| formula | case | functional | shortest bond from adsorbate Ru to surface Ru [Å] | shortest bond from adsorbate C to surface Ru [Å] | longest Ru-C bond length within the adsorbate [Å] | longest C-C bond length within the adsorbate [Å] | Ru-H bond length within the adsorbate [Å] | C-H bond length within the adsorbate [Å] |
|---|---|---|---|---|---|---|---|---|
| Ru(CH2CHCHCH2)(PhEt) adsorbed on Ru(0001) precovered with 7.5 H per nm² | 1.59 nm² cell, PhEt: ethylbenzene | rev-vdW-DF2 | 2.55 | 2.19 | 2.47 | 1.53 | 1.86 | 1.16 |